First-principles data

Task: estimate the DFT-HSE06 result for an ultrathin sheet of Hf2SnS5Se.
Answer: electron affinity χ 5.3 eV